Crystal; Space group; Functional; Unit cell dimension a [Å]; Mass density [g/cm³]; Average nearest-neighbor distance [Å]; Shortest Sb–X distance (X in the first shell) [Å]; Distance from Sb to its farthest first-shell neighbor [Å]
Sr3AsSb; No. 221; DFT (PBEsol); 5.756; 4.001; 3.117; 4.070; 4.070